Calculated properties

compound, case, method, remark, isotropic ⁶⁹Ga hyperfine interaction A_iso [MHz], ⁶⁹Ga principal HFCC (smallest in magnitude) [MHz], intermediate-magnitude ⁶⁹Ga A-tensor principal component [MHz], largest-magnitude principal component of the gallium-69 hyperfine interaction [MHz]
amorphous Ga-Zn-O with Ga:Zn = 2:1, "Ga atom (neighbours O at 1.86, 1.89 and 1.93 Å; nearest metal Zn at 2.80 Å; 1.69 Å from the defect) with the most spin in its sphere at an O vacancy (charge +1; the missing O was bonded to 3 Ga; nearest metals Ga at 1.7 Å, Ga at 2.4 Å, Zn at 3.3 Å, Zn at 3.4 Å and Ga at 3.5 Å)", HSE06 on r2SCAN geometries, not checked against measurements; a learned potential made the glass; this method's Ga and In couplings were 30 to 70% too small in two measured radicals; the isotropic part lacks core polarization; this form is never the stable one in HSE06, 3310, 3231, 3234, 3465
amorphous Ga-Zn-O with Ga:Zn = 1:1, "Ga atom (neighbours O at 1.79, 1.84 and 1.89 Å; H at 1.70 Å; nearest metal Zn at 2.90 Å; 1.7 Å from the defect) at an O vacancy holding one H (charge 0; as H on metal; the missing O was bonded to 2 Ga and 2 Zn; nearest metals Zn at 1.9 Å, Ga at 2.1 Å, Ga at 2.1 Å, Zn at 2.3 Å and Zn at 3.2 Å)", DFT (r2SCAN), not checked against measurements; a learned potential made the glass; this method's Ga and In couplings were 30 to 70% too small in two measured radicals; the isotropic part lacks core polarization; this form is never the stable one in HSE06, 30.6, 27.7, 28.2, 36.0
amorphous InGaZnO_x (In/Ga/Zn molar ratio 1/3/6), "Ga atom (neighbours O at 1.81, 1.81 and 1.81 Å; nearest metal Ga at 2.73 Å; 1.76 Å from the defect) at an O vacancy (charge +1; the missing O was bonded to 2 Ga and 1 Zn; nearest metals Ga at 1.6 Å, Ga at 1.8 Å, Zn at 2.5 Å, Ga at 3.4 Å and Zn at 3.5 Å)", LAK on r2SCAN geometries, not checked against measurements; a learned potential made the glass; the isotropic part lacks core polarization; this form is never the stable one in HSE06, 474, 417, 418, 588
amorphous Ga-Zn-O with Ga:Zn = 5:1, "Ga atom (neighbours O at 1.86, 1.87 and 1.87 Å; nearest metal Ga at 2.94 Å; 1.53 Å from the defect) with the most spin in its sphere at an O vacancy (charge +1; the missing O was bonded to 2 Ga and 1 Zn; nearest metals Ga at 1.5 Å, Zn at 2.3 Å, Ga at 2.4 Å, Ga at 3.0 Å and Zn at 3.5 Å)", HSE06 on r2SCAN geometries, not checked against measurements; a learned potential made the glass; this method's Ga and In couplings were 30 to 70% too small in two measured radicals; the isotropic part lacks core polarization; this form is never the stable one in HSE06, 2838, 2751, 2752, 3011